Calculated properties

* an isolated pair of neutral Cd and W atoms, lowest electronic state found, relative to the separate atoms: scalar-relativistic PBE0 (remark: not checked against measurements) E$_{int}$ at R = 0.9 Å 423.1 eV, E$_{int}$ at R = 1 Å 262.8 eV
* interstitial O in amorphous In-Ga-Zn-O with an In:Ga:Zn atomic ratio of 1:2:1, at a site where it rests at charge 0 as a peroxide ion, with O bonded to Ga at 1.87 Å, Zn at 2.22 Å, and O bonded to Zn at 1.96 Å, In at 2.15 Å, Fermi level at the conduction band minimum, against ½O2: HSE06 (relaxed in HSE06) (remark: a learned potential made the glass; not checked against measurements, and a related check on crystals missed; one site in one model) charged-state formation energy (q = 0) 1.21 eV, charged-state formation energy (q = -1) 0.76 eV, charged-state formation energy (q = -2) -0.87 eV
* aqueous-phase [Cu(CH$_{2}$N$_{5}$)(H$_{2}$O)], linear, singlet, ligand bound by 1 ring N; ligand, in any protonation state: 5-aminotetrazolate: B3LYP-D4/C-PCM with no outer waters largest harmonic wavenumber 3799 cm-1
* LuAgPb in P-62m, r2SCAN structure: PBEsol + Boltzmann transport with a constant mean free path (remark: the same calculation in r2SCAN missed its lab check; so anisotropic that a polycrystal's value can lie far from the mean) ordinary Hall coefficient for B ∥ a and ω$_{cτ}$ ≪ 1 at 295 K (R$_{H}$ < 0 for electrons) -18.2 ×10⁻¹⁰ m³/C, low-field ordinary R$_{H}$ (295 K, H ∥ c) 79.5 ×10⁻¹⁰ m³/C, orientation-averaged normal Hall coefficient at 295 K (low field, negative for n-type conduction) 14.4 ×10⁻¹⁰ m³/C
* MgAl$_{2}$O$_{4}$ spinel in Fd$\bar{3}$m, No. 227, iron replacing magnesium: HSE06 (remark: this method missed its lab check on levels) zero-phonon line for electron capture in charge state +1 3.78 eV, relaxation energy for electron capture in charge state +1 1.21 eV, mean phonon energy ħω for electron capture at q = +1 91 meV, lower limit on the Huang–Rhys factor for electron capture by a center of charge +1 13.3, classical nonradiative multiphonon (NMP) barrier for electron capture in charge state +1 1.37 eV, luminescence band maximum for radiative capture of an electron by the defect with charge +1 2.57 eV
* SiOCH, modeled as methylated amorphous SiO$_{2}$ with 2.8 Si-CH$_{3}$ and 1.4 OH per nm², reaction WF6 → WF5* + F* (opening one of the surface's Si-O bonds), 1.45 nm² supercell, gas pressure 10 Pa: transition-state theory on ωB97M-V//r2SCAN+rVV10 (remark: r2SCAN+rVV10 missed its lab check on sticking probabilities; one patch of a glass that a learned potential made; the product can fall back, so it assumes a further step that takes 1 s; the slab may have a lower form; with estimated vibrations) log₁₀ of the net reaction rate per surface site (s⁻¹) at 150 °C, side reactions ignored -15.3, log₁₀ of the net reaction rate per surface site (s⁻¹) at 250 °C, side reactions ignored -15.0, log₁₀ of the net reaction rate per surface site (s⁻¹) at 350 °C, side reactions ignored -14.8, log₁₀ of the net reaction rate per surface site (s⁻¹) at 450 °C, side reactions ignored -14.6
* amorphous oxide of In and Ga in the atomic ratio 2:1, Ga atom (bonded to 4 O at 1.80 to 1.89 Å) (the lower in coupling of 2 such), sample 1, generated by quenching, no defect introduced: HSE06 on r2SCAN geometries (remark: such values missed their lab check; a learned potential made the glass; the sign means little, as η is near 1) C_Q(⁷¹Ga) 18.6 MHz
* Rb2Hg7 in P-3m1, r2SCAN structure: HSE06 + Boltzmann transport with a constant relaxation time (remark: the same calculation in r2SCAN missed its lab check on Hall coefficients for a constant mean free path) ordinary Hall coefficient for B ∥ a and ω$_{cτ}$ ≪ 1 at 295 K (R$_{H}$ < 0 for electrons) -2.16 ×10⁻¹⁰ m³/C, low-field ordinary R$_{H}$ (295 K, H ∥ c) 5.00 ×10⁻¹⁰ m³/C, orientation-averaged normal Hall coefficient at 295 K (low field, negative for n-type conduction) 0.229 ×10⁻¹⁰ m³/C
* ion-pair dissociation of gaseous SiF into Si⁺ and F⁻ by electron impact: r2SCAN-D4//ωB97X-D3(BJ) (remark: not checked against measurements) 0 K thermochemical threshold energy 11.05 eV
* zinc-blende InP in F$\bar{4}$3m, No. 216, gallium replacing phosphorus, overall spin moment 2 μB when the defect charge is +2, 3 μB when it is +1: r2SCAN (remark: one charge is never the lowest (negative U); the same atoms are lower as another defect; the spin is unsure; one charge would lose its carrier to a band; such barriers missed their lab check, and real ones can be far lower) classical hole capture barrier at charge +1 from the configuration coordinate diagram 0.15 eV
* In$_{2}$O$_{3}$ in the amorphous state, In atom (with a share of the trapped electrons; neighbours O at 2.12, 2.12, 2.14 and 2.20 Å; nearest metal In at 3.04 Å; 2.75 Å from the defect) at interstitial H (charge -1; as a hydroxyl; nearest metals In at 2.6 Å, In at 2.7 Å, In at 2.8 Å, In at 2.9 Å and In at 2.9 Å): HSE06 ΔSCF on r2SCAN geometries (remark: not checked against measurements; a learned potential made the glass; it may ionize in a larger cell; metals trap two of the electrons, and in HSE06 such forms are almost never as stable as charge +1; includes a lasting rearrangement of the glass; without the cell's charged background, about 0.2 eV higher per unit of positive charge) In 3d XPS binding energy shift vs. the mean over In atoms in the defect-free film -0.43 eV
* gaseous MoOF2⁻, doublet, anion of: difluorooxomolybdenum: ωB97X-D3(BJ) net atomic charge of molybdenum in the Hirshfeld scheme 0.24 e, net atomic charge of oxygen in the Hirshfeld scheme -0.48 e, partial charge per F atom (Hirshfeld) -0.38 e, Hirshfeld spin population on the Mo atom 0.94, Hirshfeld spin population on the O atom -0.03, spin population (Hirshfeld) of each fluorine atom 0.05
* defect complex of an oxygen vacancy and an added hydrogen atom near the a-HfO$_{2}$/a-InGa$_{3}$Zn$_{2}$O$_{8}$ heterointerface, 5.8 Å from interface 1 on the amorphous HfO$_{2}$ side: HISS (remark: one site in one model; a lower structure may be missing; the passivant doesn't stay bonded at the defect; not checked against measurements) passivation reaction energy referenced to H$_{2}$ molecules, with the Fermi level at mid-gap of amorphous InGa$_{3}$Zn$_{2}$O$_{8}$ (negative = exothermic) -2.21 eV
* tetragonal SnO, indium replacing tin, under the most favourable growth conditions for the dopant, Δμ_In = -0.38 eV and Δμ_Sn = 0 eV relative to the elemental phases: r2SCAN+rVV10 with HSE06 band edges + a hydrogenic model with r2SCAN's band mass (remark: an unsure finite-size correction; not checked against measurements) ΔE$_{f}$(q = 0) with the Fermi energy at the VBM 0.58 eV
* the aqueous cleavage of the Si-N bond of Si(NH2)F2-NH2 (a cluster model of silicon nitride) by OH⁻, 3 further explicit waters, etchant at 1 mol/L, associative path: ωB97M-V/SMD//B3LYP-D4 (remark: this method missed its lab check; ωB97M-V's Si-N barriers are far below those from measured etch rates) gas-phase electronic contribution to ΔG‡ at 25 °C -57.2 kJ mol⁻¹, continuum solvation contribution to the Gibbs energy of activation at 25 °C 39.9 kJ mol⁻¹, ZPE correction to the activation free energy at 25 °C 8.2 kJ mol⁻¹, finite-temperature enthalpy correction to the Gibbs free energy barrier (without ZPVE) at 25 °C -1.2 kJ mol⁻¹, entropy term (-TΔS) of the free energy barrier at 25 °C 52.5 kJ mol⁻¹
* wurtzite AlN with La on 16.7% of the cation sites, (0001) film at +3% biaxial strain, one quasi-random Al40La8N48 cell, lowest unconstrained path found for polarization reversal in 48 formula units: r2SCAN+rVV10 V/N$_{cation}$ at the transition state 24.87 Å^3, axial ratio c/a at the transition state 1.538, computed VBM–CBM gap (at the transition state) 2.41 eV
* surface reaction between MoOF$_{4}$* and AlH$_{3}$* giving AlH$_{3}$F* and MoOF$_{3}$* on molybdenum (110): r2SCAN+rVV10//rev-vdW-DF2 (remark: the same calculation in rev-vdW-DF2 missed its lab check; a reactant or product has no intact minimum; further bonds break past the saddle) E$_{TS}$ − E$_{IS}$, with the reactants adsorbed separately as the initial state 0.38 eV
* clean (0001) surface of ruthenium, C atom (bonded to H and 2 C, and to Ru of the surface; C-C 1.44 Å, C-surface Ru 2.17 Å; one of 2 alike) of intact adsorbed PhSH, adsorbed at an areal density of 0.99/nm²: r2SCAN+rVV10 (remark: at best metastable, as a reacted form is lower) bond distance R(C–H) 1.08 Å, height relative to the topmost heavy atom of the surface before adsorption 2.2 Å
* biaxially strained (−1.5%) clean Si(001)-(2×1), reaction Si2H6(g) → SiH3* + SiH3* (dissociative adsorption; the two halves go to facing atoms of two dimer rows) at whichever two nearby dimer atoms give the lowest path (bare Si and bare Si), cell cross-section 2.29 nm² parallel to the surface: HSE06-D3(BJ)//r2SCAN+rVV10 (remark: not checked against measurements; a state with two lone dangling bonds may have a lower, spin-polarized form) ΔE$_{rxn}$ from the separated reactants to the product -2.28 eV
* gas-phase reaction BH2(NiPr2) → BH2 + NiPr2: a collision-limit estimate on r2SCAN-D4//PBE0-D3(BJ) (remark: not checked against measurements) log10 k$_{∞}$ (s⁻¹), upper bound, 200 °C -37.0, log10 k$_{∞}$ (s⁻¹), upper bound, 300 °C -27.1, log10 k$_{∞}$ (s⁻¹), upper bound, 400 °C -20.2
* additional sodium atom in the amorphous Y$_{2}$O$_{3}$ matrix, charge state q = +1, electron chemical potential at midgap, average over the cells' most stable sites: r2SCAN+rVV10 on r2SCAN geometries (remark: not checked against measurements; a learned potential made the glass; the glass settled further in some cells) E$_{sol}$ vs. bulk Na -1.41 eV, solution energy with a gas-phase Na atom as reference -2.54 eV
* H_O (one H on an O site) in amorphous In-Ga-Zn oxide with In:Ga:Zn = 4:1:1, site-averaged (3 sites), 4 In around each site: HSE06 (remark: a learned potential made the glass; not checked against measurements; leaves out levels buried in the valence band; some of its traps are shallow in r2SCAN, and may ionise in a larger cell) ε$_{def}$ − E$_{CBM}$ (occupied Kohn-Sham level), q = -1 -0.52 eV
* theta-Al$_{2}$O$_{3}$, vacancy-hydrogen pair (V$_{O}$–H$_{i}$), charge -1, at a 3-fold site of O, Cs symmetry, local vibrational mode: the 2nd highest of 3: HSE06 at r2SCAN's lattice harmonic frequency ω 1684 cm-1
* amorphous gallium zinc oxide (1:1 Ga:Zn) with one O replaced by N, at an O position whose bonds measured 1.84 and 1.86 Å to Ga and 1.94 Å to Zn before the defect was introduced: DD-PBE0 (remark: a learned potential made the glass; not checked against measurements, and a related check on crystals missed; one site in one model) ΔE$_{rxn}$ of O vacancy filling (½N$_{2}$ reference, charge 0 → -1, E$_{F}$ = E$_{C}$, negative when favored) -0.29 eV, ΔE$_{rxn}$ of O vacancy filling (½N$_{2}$ reference, charge +2 → -1, E$_{F}$ = E$_{C}$, negative when favored) -2.46 eV